Within HSE06, Li2ZnSiS2Te2 [C2] is found to have an energy of formation of -0.84 eV per atom.
Within r²SCAN, TaNb2Mo5C8 [Pm] is found to have an energy of formation of -0.24 eV per atom.
Within SevenNet-0+D3(BJ) (machine-learned potential), a two-dimensional crystal of Sc2BiSbTe6 [Pm] (1L) is found to have an energy of formation of -0.63 eV per atom.
ordered PdBiTe0.25Se0.75 [R3] was studied in PBEsol, where its energy of formation equals -0.38 eV per atom.
Fe3Ru5Co2Ni4 [Amm2] was studied in r²SCAN, where its energy of formation equals 0.16 eV per atom.
Within SevenNet-0+D3(BJ) (machine-learned potential), BaSO4 [Pnma] is found to have an energy of formation of -2.41 eV per atom. In experiments on BaSO4 (Pnma), the formation enthalpy is -1473 kJ/mol (barite, 298 K).
Within HSE06, Nb6AgHg3 [Amm2] is found to have an energy of formation of 0.07 eV per atom.
ordered SrAs1.5P1.5 [Cm] was studied in r²SCAN, where its energy of formation equals -0.72 eV per atom.
Within HSE06, monoclinic WP2 (remark: doubtful: it includes the strain energy of another functional's geometry) is found to have an energy of formation of -0.42 eV per atom.
Within SCAN+rVV10, Hf2TaIr [P4/mmm] (remark: doubtful: it includes the strain energy of another functional's geometry) is found to have an energy of formation of -0.54 eV per atom.
Within LDA, SiO2 [P212121] (remark: doubtful: it includes the strain energy of another functional's geometry) is found to have an energy of formation of -3.03 eV per atom. When SiO2 (α-quartz) is measured, the formation enthalpy is -910.7 kJ/mol (298 K, assessed for consistency with phase equilibria).
Within OFR2, Rb3O4F [I4/mmm] (remark: doubtful: it includes the strain energy of another functional's geometry) is found to have an energy of formation of -1.27 eV per atom.
Within r2SCAN+SOC, CaMg2Rh [Pnma] (remark: doubtful: it includes the strain energy of another functional's geometry) is found to have an energy of formation of -0.38 eV per atom.
SrOs2O6 [P-31m] was studied in r²SCAN, where its energy of formation equals -1.60 eV per atom.
Within r2SCAN+rVV10, Pb3SSe2 [C2/c] is found to have an energy of formation of -0.69 eV per atom.
Within HSE06, La2AsSe [C2/c] (remark: doubtful: it includes the strain energy of another functional's geometry) is found to have an energy of formation of -2.07 eV per atom.